Calculated properties

PBE+D4 predicts that In4NPAs2 in I-4 has a volume of 24.2 Å³/atom. PBEsol gives Zn2HfSnO6 in P21/c (+3% biaxial strain in the (010) plane) a volume of 11.5 Å³/atom.